With HSE03, we obtain for CrMn2I6 in C2/m, no. 12 (+1% (001) biaxial strain) a net magnetic moment μ of 1.56 μB/atom.
Calculations on P4S9 in P21/c (-1% uniaxial strain along [100]) with r2SCAN+D4 (remark: doubtful) yield a me* of 1.55 mₑ.
With PBEsol, we obtain for K2MnF4 in I4/mmm a c44 of 17.36 GPa, a max. atomic spin moment ms of 4.442 Bohr magnetons, a Voigt-Reuss-Hill Poisson ratio ν_VRH of 0.313, a longitudinal wave velocity of the polycrystalline aggregate of 4.979 km/s, a speed of sound (shear waves, polycrystal) of 2.595 km/s and a Debye temperature derived from elastic moduli of 340.1 K. When it is measured, the ordered moment is 4.5 μB (tetragonal, for Mn, neutron diffraction).
Calculations on La2CdZnSb2O2 in P-4m2, no. 115 with PBEsol yield a computed band-gap energy of 0.30 eV.